PET-OMat-S (machine-learned potential) gives Mn replacing Ti (MnTi) in β-titanium trichloride (1 in 6) (remark: doubtful: it includes the strain energy of another functional's geometry) an energy of substitution of 2.06 eV.

LDA predicts that tetragonal CoCu (P4/mmm) has a DOS within ~0.4 eV of EF of 1.081 states/eV per atom, a spin polarisation of the electronic states near the Fermi level of -64.22 %, a G_VRH of 72.18 GPa, a VRH-averaged elastic modulus E of 195.2 GPa, a largest atomic spin magnetic moment of 1.513 μB and a VRH Poisson's ratio of 0.352.

r2SCAN gives F replacing O (FO) (site 1 of 2) in tetragonal HfO8Si2Zr (I-4) (1 in 16) a cell spin magnetic moment of 1 μB and a largest atomic spin magnetic moment of 0.333 μB.

HSE03 gives SnSi4C5 (P3m1) a calculated widest DOS gap near the Fermi level EF of 1.317 eV and a calculated energy separation between the highest filled and lowest empty states of 1.317 eV.

PBE predicts that neutral Li in an interstitial position (Li_i) in rhombohedral CdMgO6Sn2 (R3) (40-atom cell) has a maximum host-atom displacement of 0.293 Å.

PBEsol gives a neutral Pb-site vacancy (VPb) in tetragonal Pb2Pd (I4/mcm) (24-atom cell) a DOS within ~0.4 eV of EF of 0.475 states/eV per atom.

PBE gives orthorhombic B4NbSc (Pmmm) a lattice parameter a of 3.105 Å, a unit-cell edge length b of 3.400 Å and a c-axis length of 5.391 Å.

HSE06@PBE predicts that c-silicon(001) (14.9 Å film, hydrogen-capped) has a calculated direct gap Eg,dir of 1.592 eV. Experimentally, bulk Si (diamond, Fd-3m) has a smallest direct gap of 3.4 eV (approximate).

LDA predicts that C11b AlCr2(110) (4.1 Å film) (remark: doubtful: it includes the strain energy of another functional's geometry) has a surface energy per unit area of 2.51 J/m2.

SCAN gives monoclinic AlAs3In4P2(100) (C2) (4.7 Å film) (remark: doubtful: it includes the strain energy of another functional's geometry) a surface energy per unit area of 1.03 J/m2.

PET-OMAD-S (machine-learned potential) predicts that W replacing Hf (WHf) in orthorhombic HfSi4Ti (F222) (1 in 6) has an energy of substitution of 0.29 eV.

PBE gives CuNi3Sn2 (Immm) a volume of 14.9 Å3/atom.